compound; symmetry; system; method; result
antiperovskite CuCo3N; -; C-for-N substitution, substituted fraction x = 1/8; hybrid DFT (HSE06); "net μ_spin per cell 43.89 μ_B; maximum local spin moment 1.915 μ_B"
KRhSe2; R-3m; (11-20) surface, 9.6 Å film; revTPSS; ionization potential (IP) 3.6 eV